ordered Ba₀.₅Ca₀.₅InAlTe₄ (P422), -3% biaxial strain in the (001) plane, other dimensions held; PET-MAD-S 1.6 (machine-learned potential); strain energy: 12.35 meV atom⁻¹; average in-plane stress (σ_xx + σ_yy)/2 (tensile > 0): -1.981 GPa
Pb4Cd2Se5Te (P-3m1), +1.5% biaxial strain in the (0001) plane, other dimensions held; PET-MAD-S 1.6 (machine-learned potential); strain energy: 4.217 meV atom⁻¹; average in-plane stress (σ_xx + σ_yy)/2 (tensile > 0): 1.553 GPa
TiGeO₄ (I4̄m2), -3.6% biaxial strain in the (110) plane, other dimensions held; optB88-vdW (remark: doubtful: the cell isn't fully relaxed); strain energy: 37.88 meV atom⁻¹; average in-plane stress (σ_xx + σ_yy)/2 (tensile > 0): -16.14 GPa
GaBNP (P3m1), -4.5% biaxial strain in the (10-10) plane, other dimensions held; PET-OMat-S (machine-learned potential); strain energy: 69.14 meV atom⁻¹; average in-plane stress (σ_xx + σ_yy)/2 (tensile > 0): -22.34 GPa